1. CsMnBiCl₆ in P312: PBEsol minimum optical phonon frequency ω_min at the Γ point (imaginary modes negative) 30.12 cm⁻¹
2. PdPt₃Ge₂ in Pmc2₁: MACE-MPA-0 (machine-learned potential) (remark: doubtful: it relaxed to a cell whose proportions differ from the given one's by over 8%) minimum optical phonon frequency ω_min at the Γ point (imaginary modes negative) 40.45 cm⁻¹
3. Zr₈CN₂ in C2/m: PET-OMAD-S (machine-learned potential) minimum optical phonon frequency ω_min at the Γ point (imaginary modes negative) 44.73 cm⁻¹
4. InAl4P5 in I-4: PBEsol minimum optical phonon frequency ω_min at the Γ point (imaginary modes negative) 107.2 cm⁻¹
5. BaGa3Al in I4mm: MACE-MPA-0 (machine-learned potential) minimum optical phonon frequency ω_min at the Γ point (imaginary modes negative) 63.79 cm⁻¹
6. Tl₂WCl₄Br₂ in C2/m: r2SCAN minimum optical phonon frequency ω_min at the Γ point (imaginary modes negative) -29.34 cm⁻¹
7. Sc₄RhNi₂ in R3̄m: SevenNet-l3i5 (machine-learned potential) minimum optical phonon frequency ω_min at the Γ point (imaginary modes negative) 64.90 cm⁻¹
8. BeTl₂GeTe₄ in I4̄2m: PET-OMat-S (machine-learned potential) minimum optical phonon frequency ω_min at the Γ point (imaginary modes negative) 10.63 cm⁻¹
9. RuCuGa₂ in P4/mmm: SevenNet-l3i5 (machine-learned potential) (remark: doubtful: it relaxed to a cell whose proportions differ from the given one's by over 8%) minimum optical phonon frequency ω_min at the Γ point (imaginary modes negative) 88.05 cm⁻¹
10. Zr₂InAl in Pmmm: PET-OMat-S (machine-learned potential) minimum optical phonon frequency ω_min at the Γ point (imaginary modes negative) 92.54 cm⁻¹
11. CaScTiPt2 in I-4m2: SevenNet-0 (machine-learned potential) minimum optical phonon frequency ω_min at the Γ point (imaginary modes negative) 52.28 cm⁻¹
12. RhAu₈ in I4/mmm: PET-OMat-S (machine-learned potential) minimum optical phonon frequency ω_min at the Γ point (imaginary modes negative) 63.87 cm⁻¹
13. Sc₆In₂N in Fm3̄m: PET-MAD-S 1.6 (machine-learned potential) minimum optical phonon frequency ω_min at the Γ point (imaginary modes negative) 105.4 cm⁻¹
14. HfSnGe₂O₈ in Cmmm: PBEsol minimum optical phonon frequency ω_min at the Γ point (imaginary modes negative) 83.23 cm⁻¹
15. NbWO₄ in I4₁md: PET-OMat-S (machine-learned potential) (remark: doubtful: it relaxed to a cell whose proportions differ from the given one's by over 8%) minimum optical phonon frequency ω_min at the Γ point (imaginary modes negative) 87.99 cm⁻¹
16. ZrTiGe in I4/mmm: PET-OMat-S (machine-learned potential) minimum optical phonon frequency ω_min at the Γ point (imaginary modes negative) 116.7 cm⁻¹